Q: What does DFT (PBEsol) give for Mg4Si3GeN8 (P1) (uniaxially strained by -1.2% along [010])?
A: The calculated band gap Eg is 3.72 eV.

Q: What does vdW-DF-cx give for GaSrP (P4/nmm)?
A: The calculated band gap Eg is 0.00 eV.

Q: What does DFT (PBEsol) give for Ir2SrAs2 (I4/mmm)?
A: The K0 is 101 GPa.

Q: What does WC give for AlTi3Co4 (Im-3m)?
A: The DOS near EF (about ±0.2 eV) is 0.796 states/eV per atom, the degree of spin polarisation around EF is 35.34 % and the maximum spin magnetic moment on a single atom is 0.713 μB.